Calculated properties

When BiTiPb2Se6 (R-3, #148) is calculated with r²SCAN-L (remark: doubtful: the average over energy may be far from the value at the Fermi level itself, and can even change the other way), the density of states N(E) averaged over approximately E_F ± 0.2 eV is 0.560 states/eV per atom.
When WV3 (Immm, #71) is calculated with DFT (PBEsol), the density of states N(E) averaged over approximately E_F ± 0.2 eV is 1.316 states/eV per atom and the average Fermi velocity is 3.618 10⁵ m/s.
When CuMn4Hf5 (P4/mmm, #123) (uniaxial strain ∥ [110]: +1.2%) is calculated with SOGGA, the density of states N(E) averaged over approximately E_F ± 0.2 eV is 1.067 states/eV per atom, the spin polarization near the Fermi level is -38.06 % and the max. atomic spin moment m_s is 0.928 Bohr magnetons.
We ran r2SCAN meta-GGA on Fe2PtPd3Ir2 (Pmmm) and found that its density of states N(E) averaged over approximately E_F ± 0.2 eV is 0.766 states/eV per atom, its spin polarization near the Fermi level is 20.37 % and its max. atomic spin moment m_s is 3.435 Bohr magnetons.
We ran MVS on InTi4N2S (P-6m2, #187) (+2.4% equibiaxial strain in (11-20)) and found that its density of states N(E) averaged over approximately E_F ± 0.2 eV is 0.529 states/eV per atom.
When Sn2NbS6 (C2/m, #12) (uniaxial strain ∥ [001]: +3%) is calculated with rev-vdW-DF2, the density of states N(E) averaged over approximately E_F ± 0.2 eV is 0.220 states/eV per atom, the strain energy E_s is 1.809 meV atom⁻¹ and the σ (uniaxial, tension positive) is 0.941 GPa.
We ran LAK on VMo2Si2 (P4/mbm, #127) (+1.2% equibiaxial strain in (001)) and found that its density of states N(E) averaged over approximately E_F ± 0.2 eV is 0.667 states/eV per atom.
When Co2Ru3 (I4/mmm, #139) (+2.4% [001] uniaxial strain, lateral dimensions fixed) is calculated with HSEsol (remark: doubtful: the cells may be in different spin or electronic states, so their differences needn't come from the stated change), the density of states N(E) averaged over approximately E_F ± 0.2 eV is 0.531 states/eV per atom, the spin polarization near the Fermi level is 4.86 % and the max. atomic spin moment m_s is 2.148 Bohr magnetons.
We ran GAM on Co3CuTi2 (P3m1) (at 4.5 GPa) and found that its density of states N(E) averaged over approximately E_F ± 0.2 eV is 1.289 states/eV per atom, its spin polarization near the Fermi level is -53.91 % and its max. atomic spin moment m_s is 1.757 Bohr magnetons.
We ran revTPSS on Co2Si (P63/mmc, #194) and found that its density of states N(E) averaged over approximately E_F ± 0.2 eV is 0.798 states/eV per atom.
When Pb2RuCaO6 (R-3, #148) (uniaxial strain ∥ [1-100]: +4.5%) is calculated with r²SCAN+rVV10, the density of states N(E) averaged over approximately E_F ± 0.2 eV is 0.209 states/eV per atom, the spin polarization near the Fermi level is 98.29 % and the max. atomic spin moment m_s is 1.317 Bohr magnetons.
We ran DFT (PBEsol) on BiAg2Pd5 (I4/mmm, #139) and found that its density of states N(E) averaged over approximately E_F ± 0.2 eV is 0.480 states/eV per atom.